Simulation summary

The recoil ejection of Br from the surface of reconstructed m-HfO2(001) (initially bare) with 0.9 per nm² of O→2 Br substitutions (kick along the outward normal to the Br atom, which has 1 Br-Hf bond to the surface and is outermost, 1.06 nm² cell at 0 K, one trajectory after a recoil of 6.005 eV) was studied in r2SCAN molecular dynamics (remark: the fragment may still share charge with the slab where its flight was stopped), where its height gained by the bromine atom after 138.26 fs equals 3.54 Å.